DFT results

## monoclinic Li₄Al₃GaO₈ [C2, No. 5]
LDA results
remark: doubtful: it includes the strain energy of another functional's geometry
enthalpy of mixing ΔH_mix from the P41212 end members LiAlO₂ and LiGaO₂: 2.657 meV atom⁻¹